Calculated properties

Formula & Symmetry & System & Theory & Vacuum work function [eV] \\
\hline
PtPb$_{2}$ & I4/mcm, #140 & (310) surface plane & r2SCAN+rVV10 & 4.04 \\
Ni2GaS3 & Cc & (010) surface & r2SCAN & 5.38 \\
LiRh$_{2}$Ge & Fm$\bar{3}$m, #225 & (100) surface plane & r2SCAN & 3.65 \\
HfTi$_{3}$N & C2/m, #12 & (11$\bar{1}$) surface plane & r2SCAN & 4.22 \\
Sc$_{3}$AlSi$_{2}$ & Immm, #71 & (001) surface plane & r2SCAN+rVV10 & 2.92 \\
Ti$_{4}$C$_{3}$ & C2/m, #12 & (101) surface plane & r2SCAN & 3.65 \\
Tb$_{6}$PdSe$_{5}$ & C2/m, #12 & (10$\bar{1}$) surface plane & r2SCAN & 2.89 \\
Ti3V2Ge3 & P63/mcm & (10-10) surface & r2SCAN+rVV10 & 4.91 \\
Zr$_{2}$V$_{3}$Ni & P6$_{3}$/mmc, #194 & (10$\bar{1}$0) surface plane & r2SCAN & 3.61 \\
TiIn & P4/mmm, #123 & (101) surface plane & r2SCAN & 4.28 \\
PrGa2Al2 & I4/mmm & (116) surface & r2SCAN & 4.00 \\
HfTi$_{2}$C & Cmmm, #65 & (010) surface plane & r2SCAN & 3.19 \\
Hf$_{2}$Be$_{2}$Tl & P4/mbm, #127 & (211) surface plane & r2SCAN & 4.29 \\
TbSnGe & Cmcm, #63 & (010) surface plane & r2SCAN & 4.26 \\
Nb$_{5}$Ga$_{3}$ & I4/mcm, #140 & (411) surface plane & r2SCAN & 4.15 \\
Th2Al3Si4 & Cmce & (111) surface & r2SCAN & 4.21 \\